First-principles data

luzonite Ga0.75Al0.25As, Pd dopant on a Ga site, alloy with ordered site occupancies
functional: r²SCAN
remark: the spin is unsure
number of unpaired electrons in the +1 charge state: 2
number of unpaired electrons in the -2 charge state: 1
μ_Pd in the PAW sphere at defect charge state q = +1: 0.48 μ_B

ferroelectric LiTaO3, Cu interstitial
functional: r²SCAN
remark: the spin is unsure; a lower state may be missing; the guest may have taken a host atom's site
number of unpaired electrons in the +3 charge state: 2
number of unpaired electrons in the +2 charge state: 1
number of unpaired electrons in the +1 charge state: 0.0
μ_Cu in the PAW sphere at defect charge state q = +3: 0.94 μ_B
μ_Cu in the PAW sphere at defect charge state q = +2: 0.68 μ_B

In3AlAs4 (P-43m), Ca on In's site, an ordered alloy
functional: r2SCAN+rVV10
number of unpaired electrons in the 0 charge state: 1
number of unpaired electrons in the -1 charge state: 0.0

monoclinic ordered In0.125Al0.875N (No. 8), Ce dopant on an Al site, ordered compound, not a random alloy, Wyckoff site 2a, 4 × N at d_avg = 1.91 Å
functional: r²SCAN
number of unpaired electrons in the +1 charge state: 0.0
number of unpaired electrons in the 0 charge state: 1
μ_Ce in the PAW sphere at defect charge state q = 0: 0.94 μ_B

cubic Sc2O3, Sr dopant on a Sc site, Wyckoff 8a site, 6-fold coordinated by O, mean neighbour distance 2.12 Å
functional: r²SCAN
number of unpaired electrons in the +1 charge state: 0.0

macedonite (PbTiO3), Rh dopant on a Ti site
functional: r²SCAN
remark: the spin is unsure
number of unpaired electrons in the +2 charge state: 3
number of unpaired electrons in the +1 charge state: 2
number of unpaired electrons in the 0 charge state: 1
number of unpaired electrons in the -1 charge state: 0.0
μ_Rh in the PAW sphere at defect charge state q = +2: 1.21 μ_B
μ_Rh in the PAW sphere at defect charge state q = +1: 0.97 μ_B

cubic CaF2 (No. 225), Rh dopant on a Ca site
functional: r²SCAN
remark: the spin is unsure
number of unpaired electrons in the -3 charge state: 0.0
number of unpaired electrons in the -5 charge state: 0.0
μ_Rh in the PAW sphere at defect charge state q = +2: 0.78 μ_B
μ_Rh in the PAW sphere at defect charge state q = 0: 2.63 μ_B
μ_Rh in the PAW sphere at defect charge state q = -1: 1.87 μ_B
μ_Rh in the PAW sphere at defect charge state q = -2: 1.10 μ_B

ordered Hf0.5Zr0.5O2 (No. 65), Be dopant on a Zr site
functional: r²SCAN
number of unpaired electrons in the +3 charge state: 1
number of unpaired electrons in the +2 charge state: 0.0
number of unpaired electrons in the -1 charge state: 1
number of unpaired electrons in the -2 charge state: 0.0
μ_Be in the PAW sphere at defect charge state q = +3: 0.00 μ_B